Computed values

We ran DFT-r2SCAN on LiLa4CuO8 [Cmmm] and found that its hole mass (along b) is 0.89 m_e, its hole mass (along a) is 7.0 m_e and its hole mass (along c) is 8.1 m_e.
We ran r2SCAN+rVV10 on NdO(NO3) [Pcca] (remark: 4f levels left out) and found that its energy above hull is 0.0 meV/atom and its density is 5.03 g/cm³.